Formula  Space group  Method  Modulus of elasticity in shear [GPa]  E [GPa]
O41Ru12Tl12  Imm2  r2SCAN  80  207
Al10BeGeMgO24Zn5  Cm  r2SCAN  109  279
O12Si5Ti  P2  r2SCAN  34  75
K2MgS2Se2Sn  P-421m  PBEsol  14  35
Ag2BeS4Si  I-4  r2SCAN  23  63
AcThB4C2  R-3m  r2SCAN  113  271
Ca4Se5Sn  I4/m  r2SCAN+rVV10  34  84
C5Ti4W  I4/m  r2SCAN  221  530
Li2NiSn  F-43m  r2SCAN+rVV10  42  105
Al2As4CdTi  I-4  r2SCAN  22  61
CTi3  P-6m2  PBEsol  62  162
Hf3Ni12Sc  Im-3m  r2SCAN  97  248
O28PtTi13  C2  r2SCAN+U  63  171
HfTaAuN  P-3m1  r2SCAN  65  177
P2Zr  P4/nmm  r2SCAN  44  120
Ca2Ga9NaZn2  Immm  r2SCAN  28  73
AlO8Ti3  P-4m2  r2SCAN+U  61  166
MoN32PSi14  P1  r2SCAN  333  752
trigonal LiNaO4S  -  r2SCAN  25  64
As6KTe2Th3Y4  P2/m  r2SCAN  40  100
CrTi2O5  P-1  r2SCAN+U  93  242
HfPt11B3  P-6m2  r2SCAN  56  156
La2Pd3Ga2  Cmcm  r2SCAN  16  45
MgO7S2  P1  r2SCAN  33  77